an NbOI2-type monolayer of NbOCl2, at +2% strain along the halogen-bridged axis with the other axis held, relaxed from a polar start by r²SCAN (remark: not checked against measurements) -> lattice constant along the metal-oxygen chain axis 3.881 Å, lattice constant along the halogen-bridged axis 6.847 Å, separation of the two outermost atomic planes 3.88 angstrom, metal dimerization (long minus short metal-metal distance across the halogen bridges) 0.893 Å, in-plane 2D electric polarization 153 pC/m, mean effective charge of a metal cation over its polar off-centre shift 9.7 e
1L-NbOBr2 in the NbOI2-type phase, biaxial strain of +1%, optimized from a polar starting geometry by r2SCAN+rVV10 (remark: not checked against measurements) -> lattice constant along the metal-oxygen chain axis 3.908 Å, lattice constant along the halogen-bridged axis 7.069 Å, separation of the two outermost atomic planes 4.19 angstrom, metal dimerization (long minus short metal-metal distance across the halogen bridges) 1.023 Å, in-plane 2D electric polarization 161 pC/m, mean effective charge of a metal cation over its polar off-centre shift 9.4 e